Task: estimate the r2SCAN meta-GGA result for the (110) surface of MgZr8 in Cmcm.
Answer: γ_surf 1.63 J/m²

Task: estimate the r2SCAN meta-GGA result for the (100) surface of BaGaAlS4 in P4/nbm.
Answer: γ_surf 0.28 J/m²

Task: estimate the r2SCAN meta-GGA result for the (0001) surface plane of trigonal BaLi2Te2 in P-3m1.
Answer: γ_surf 0.27 J/m²

Task: estimate the r2SCAN meta-GGA result for the (210) surface plane of cubic pyrochlore cadmium pyroniobate (remark: perhaps lowered by a distortion).
Answer: γ_surf 1.34 J/m²

Experimentally, Pb (fcc, Fm-3m) has a mean surface energy of 0.61 J/m² (best value, extrapolated to 0 K).
Q: What does r²SCAN+rVV10 give for the (311) surface plane of face-centered cubic lead?
A: The γ_surf is 0.50 J/m².

Task: estimate the r2SCAN meta-GGA result for the (11-20) surface plane of hexagonal As7Ni12Tm2 in P-6 (spin-unpolarized).
Answer: γ_surf 1.33 J/m²

Q: What does r2SCAN meta-GGA give for the (01-12) surface plane of rhombohedral GaGe3Ni2 in R3m (spin-unpolarized)?
A: The γ_surf is 0.89 J/m².

Q: What does r²SCAN+rVV10 give for the (11-1) surface plane of monoclinic Li2S3Sn2 in C2/c?
A: The γ_surf is 0.34 J/m².

Task: estimate the r²SCAN+rVV10 result for the (001) surface of Ag2HgGeSe3S in Cm.
Answer: γ_surf 0.37 J/m²

Task: estimate the r2SCAN meta-GGA result for the (001) surface plane of tetragonal Mg2MnPd6 in P42/mnm.
Answer: γ_surf 1.48 J/m²

Task: estimate the r²SCAN+rVV10 result for the (0001) surface plane of trigonal Nb2PtTe6 in P-31m.
Answer: γ_surf 0.17 J/m²

Q: What does r2SCAN meta-GGA give for the (001) surface plane of tetragonal niobium phosphide in I41md?
A: The γ_surf is 2.40 J/m².

Task: estimate the r2SCAN meta-GGA result for the (31-1) surface plane of monoclinic niobium(III) oxide in C2/c.
Answer: γ_surf 1.60 J/m²

Q: What does r2SCAN meta-GGA give for the (0001) surface plane of rhombohedral Ni2Sc3 in R-3 (spin-unpolarized)?
A: The γ_surf is 1.35 J/m².

Task: estimate the r²SCAN+U result for the (100) surface of Sr2CuTeO6 in I4/m.
Answer: γ_surf 1.26 J/m²

Q: What does r2SCAN meta-GGA give for the (211) surface plane of eta-carbide CNb4Ni2 (spin-unpolarized)?
A: The γ_surf is 2.83 J/m².